DFT results

## amorphous In-Ga-Zn oxide (In:Ga:Zn = 2:2:1), O atom (bonded to 1 In, 1 Ga and 1 Zn; 2.50 Å from the defect) at interstitial H (charge +1; as a hydroxyl; nearest metals Ga at 2.4 Å, Zn at 2.5 Å, Ga at 2.5 Å, Ga at 2.8 Å and In at 2.9 Å)
r²SCAN results
remark: not checked against measurements; a learned potential made the glass; includes a lasting rearrangement of the glass; without the cell's charged background, about 0.2 eV higher per unit of positive charge; with the core hole its sign may differ
O 1s binding energy shift without final-state effects, relative to the O average in the defect-free film: -0.80 eV
change in the atom's initial-state O 1s binding energy on introducing the defect: -0.26 eV